{"formula": "TaC", "case": "(110) film, about 8 Å thick", "xc": "PBEsol", "remark": "doubtful", "electronic density of states near the Fermi level (within about 0.2 eV) [states/eV per atom]": 0.434}
{"formula": "TiAlO3", "sg": "R-3", "case": "(11-20) surface, 7.4 Å film", "xc": "PBE", "remark": "doubtful", "electronic density of states near the Fermi level (within about 0.2 eV) [states/eV per atom]": 0.158, "degree of spin polarisation around EF [%]": -67.72}
{"formula": "GaAu(010)", "sg": "Pnma", "case": "5.6 Å film", "xc": "RPBE", "remark": "doubtful", "electronic density of states near the Fermi level (within about 0.2 eV) [states/eV per atom]": 0.317}
{"formula": "WNbSe4", "sg": "Cm", "case": "atomically thin sheet, 1 layer", "xc": "r²SCAN+D3(BJ)", "electronic density of states near the Fermi level (within about 0.2 eV) [states/eV per atom]": 0.480}
{"formula": "TaTiSi4(110)", "sg": "C2/m", "case": "3.4 Å film", "xc": "r2SCAN", "electronic density of states near the Fermi level (within about 0.2 eV) [states/eV per atom]": 0.647}
{"formula": "InPbTe2", "case": "(110) film, about 13 Å thick ({100} on the underlying cubic axes), with Sn for the outermost Pb", "xc": "PBEsol", "remark": "doubtful", "electronic density of states near the Fermi level (within about 0.2 eV) [states/eV per atom]": 0.366}
{"formula": "Ge3Si2C3", "sg": "P3m1", "case": "(11-20) surface, 8.2 Å film", "xc": "PW91", "electronic density of states near the Fermi level (within about 0.2 eV) [states/eV per atom]": 0.255}
{"formula": "Zr3CN2(001)", "sg": "Immm", "case": "14.6 Å film", "xc": "PBE", "electronic density of states near the Fermi level (within about 0.2 eV) [states/eV per atom]": 0.329}
{"formula": "TiNbCN", "sg": "R3m", "xc": "PBE", "electronic density of states near the Fermi level (within about 0.2 eV) [states/eV per atom]": 0.353}
{"formula": "ordered NiGe0.5Si0.5(010)", "sg": "P2_1/m", "case": "3.4 Å film", "xc": "PBE", "remark": "doubtful", "electronic density of states near the Fermi level (within about 0.2 eV) [states/eV per atom]": 0.323}
{"formula": "rocksalt zirconium(III) nitride(001)", "sg": "Fm-3m", "case": "13.7 Å film", "xc": "rVV10", "electronic density of states near the Fermi level (within about 0.2 eV) [states/eV per atom]": 0.311}
{"formula": "Al4CuRu", "sg": "I422", "xc": "LDA", "electronic density of states near the Fermi level (within about 0.2 eV) [states/eV per atom]": 0.493}
{"formula": "tetragonal molybdenum digermanide(110)", "case": "4.7 Å film", "xc": "PBE", "electronic density of states near the Fermi level (within about 0.2 eV) [states/eV per atom]": 1.042}
{"formula": "fcc elemental cadmium(001)", "case": "6.8 Å film", "xc": "PBE+D3(BJ)+SOC", "remark": "doubtful", "electronic density of states near the Fermi level (within about 0.2 eV) [states/eV per atom]": 0.404}
{"formula": "Co2VTiSi2(010)", "sg": "P2_1/m", "case": "5.4 Å film", "xc": "LDA", "electronic density of states near the Fermi level (within about 0.2 eV) [states/eV per atom]": 1.234}
{"formula": "TiNbO4", "sg": "I-4m2", "case": "(100) surface, 7.8 Å film", "xc": "PBE", "electronic density of states near the Fermi level (within about 0.2 eV) [states/eV per atom]": 0.174}
{"formula": "PbGe(110)", "sg": "F-43m", "case": "11.4 Å film", "xc": "PBEsol", "remark": "doubtful", "electronic density of states near the Fermi level (within about 0.2 eV) [states/eV per atom]": 0.228}
{"formula": "C54-titanium disilicide(010)", "case": "10.2 Å film", "xc": "LDA", "electronic density of states near the Fermi level (within about 0.2 eV) [states/eV per atom]": 0.567}
{"formula": "SnVS4", "sg": "C2/m", "xc": "LDA", "electronic density of states near the Fermi level (within about 0.2 eV) [states/eV per atom]": 0.513, "degree of spin polarisation around EF [%]": 23.17, "largest on-site spin moment [μ_B]": 0.404}
{"formula": "pyrite-type nickel disulphide(001)", "sg": "Pa-3", "case": "11.0 Å film", "xc": "PBE", "electronic density of states near the Fermi level (within about 0.2 eV) [states/eV per atom]": 0.700}
{"formula": "AlNaSi", "sg": "P4/nmm", "xc": "PBEsol", "electronic density of states near the Fermi level (within about 0.2 eV) [states/eV per atom]": 0.144}
{"formula": "TaAl3", "case": "(100) film, about 8 Å thick, with Pd for the outermost Al", "xc": "PBE", "electronic density of states near the Fermi level (within about 0.2 eV) [states/eV per atom]": 0.845}
{"formula": "Ti2CN(10-10)", "sg": "R-3m", "case": "4.3 Å film", "xc": "PBEsol", "electronic density of states near the Fermi level (within about 0.2 eV) [states/eV per atom]": 0.566}
{"formula": "PdNiInSb", "case": "(100) film, about 7 Å thick (on the ordered crystal's own axes)", "xc": "r2SCAN", "electronic density of states near the Fermi level (within about 0.2 eV) [states/eV per atom]": 0.416}